Computed values

crystal  space group  theory  remark  result
Ti3N2H  P-3m1  r2SCAN  the magnetic order is undecided  maximum local magnetic moment 0.12 μB; J<sub>s</sub> 0.08 T; abs(P(E<sub>F</sub>)) 2 %; lowest energy among non-FM spin configurations, referenced to FM 0.0 meV per magnetic atom
CsV<sub>2</sub>Br<sub>6</sub>  P-31m  r2SCAN+rVV10  the magnetic order is undecided  maximum local magnetic moment 2.24 μB
Ni<sub>2</sub>MnTe<sub>3</sub>  Pmmn  r2SCAN+rVV10  -  maximum local magnetic moment 3.71 μB; J<sub>s</sub> 0.00 T; abs(P(E<sub>F</sub>)) 0.00 %; lowest energy among non-FM spin configurations, referenced to FM -30 meV per magnetic atom
Nb7Fe6  R-3m  r2SCAN  -  maximum local magnetic moment 2.44 μB; J<sub>s</sub> 0.00 T; abs(P(E<sub>F</sub>)) 0.00 %; lowest energy among non-FM spin configurations, referenced to FM -55 meV per magnetic atom
Ag2HgF5  C2/c  r2SCAN  the magnetic order is undecided  maximum local magnetic moment 0.29 μB; J<sub>s</sub> 0.00 T; abs(P(E<sub>F</sub>)) 0.00 %; lowest energy among non-FM spin configurations, referenced to FM 0.0 meV per magnetic atom
BaMn<sub>2</sub>Si<sub>2</sub>O<sub>7</sub>  C2/c  r2SCAN+U  -  maximum local magnetic moment 4.15 μB; J<sub>s</sub> 0.00 T; lowest energy among non-FM spin configurations, referenced to FM -18 meV per magnetic atom
Th<sub>6</sub>MnHg<sub>2</sub>  P-62m  r2SCAN  -  maximum local magnetic moment 2.62 μB; J<sub>s</sub> 0.07 T; abs(P(E<sub>F</sub>)) 1 %; lowest energy among non-FM spin configurations, referenced to FM 20 meV per magnetic atom
FeRh<sub>5</sub>Ga<sub>4</sub>  P4/mmm  r2SCAN+rVV10  -  maximum local magnetic moment 3.39 μB; J<sub>s</sub> 0.00 T; abs(P(E<sub>F</sub>)) 0.00 %; lowest energy among non-FM spin configurations, referenced to FM -12 meV per magnetic atom
Hf<sub>5</sub>Al<sub>3</sub>  P6<sub>3</sub>/mcm  r2SCAN+rVV10  the magnetic order is undecided  maximum local magnetic moment 0.11 μB; J<sub>s</sub> 0.04 T; abs(P(E<sub>F</sub>)) 3 %; lowest energy among non-FM spin configurations, referenced to FM 3 meV per magnetic atom
Ti<sub>2</sub>V<sub>4</sub>O<sub>9</sub>  P-3c1  r2SCAN  -  maximum local magnetic moment 1.67 μB; J<sub>s</sub> 0.00 T; lowest energy among non-FM spin configurations, referenced to FM -112 meV per magnetic atom
CaCuGe<sub>2</sub>O<sub>6</sub>  C2/c  r2SCAN  -  maximum local magnetic moment 0.71 μB; J<sub>s</sub> 0.00 T; lowest energy among non-FM spin configurations, referenced to FM -4 meV per magnetic atom
Bi7TiV8O32  P1  r2SCAN  the magnetic order is undecided  maximum local magnetic moment 0.61 μB; J<sub>s</sub> 0.02 T; lowest energy among non-FM spin configurations, referenced to FM 0.0 meV per magnetic atom
Gd6Ni12Si4H  Im-3m  r2SCAN  the magnetic order is undecided  maximum local magnetic moment 6.99 μB; J<sub>s</sub> 1.48 T; abs(P(E<sub>F</sub>)) 47 %; lowest energy among non-FM spin configurations, referenced to FM 2.9 meV per magnetic atom
Sr<sub>2</sub>MnZrO<sub>6</sub>  Fm-3m  HSE06  -  maximum local magnetic moment 2.57 μB; J<sub>s</sub> 0.00 T; lowest energy among non-FM spin configurations, referenced to FM -14 meV per magnetic atom
Mg3Hg12TiS16  I-43m  r2SCAN+rVV10  the magnetic order is undecided  maximum local magnetic moment 1.07 μB; J<sub>s</sub> 0.02 T; abs(P(E<sub>F</sub>)) 83 %; lowest energy among non-FM spin configurations, referenced to FM 2 meV per magnetic atom
Bi31CrO32Se16  Cmm2  r2SCAN  the magnetic order is undecided  maximum local magnetic moment 2.28 μB; J<sub>s</sub> 0.02 T; lowest energy among non-FM spin configurations, referenced to FM 0.0 meV per magnetic atom